antifluorite Mg₂Si, (110) facet, 4.5 Å thin film
functional: GGA-PBE
calculated band-gap energy: 0.56 eV
expt.: bulk Mg2Si (Fm-3m): band gap = 0.8 eV (approximate value)

GaBSb2 in P3m1, (11-20) surface, 4.0 Å film
functional: GGA-PBEsol
calculated band-gap energy: 0.83 eV